DFT results

YScN2 (R3m, no. 160), Si substitutional on N (Si_N) (site 8 of 8), sublattice concentration 1/24 by r²SCAN+D3(BJ)-ATM (remark: doubtful: it includes the strain energy of another functional's geometry) → substitution energy 6.55 eV
SrCuAs (P63/mmc, no. 194), Zn substitutional on Cu (Zn_Cu), sublattice concentration 1/8 by DFT (PBEsol) → substitution energy 0.37 eV